DFT results

Within PBEsol+D3(BJ), MgHg₂Te₃ (Imm2, no. 44) is found to have an electron effective mass of 0.04 m0. Within PBEsol+D3(BJ), GaAl₂As₂Sb (Imm2, no. 44) is found to have an electron effective mass of 0.35 m0.